{"compound": "Li₂Co₃BiO₈", "space_group": "R3̄m, rhombohedral", "method": "PET-MAD-S 1.6 (machine-learned potential)", "volume [Å³/atom]": 10.1}
{"compound": "AgTlTeO₃", "space_group": "Iba2, orthorhombic", "system": "[100], [010] shear strain component = +2.25%", "method": "GGA-PBE", "hole mass (harmonic mean over directions) [m_e]": 4.272}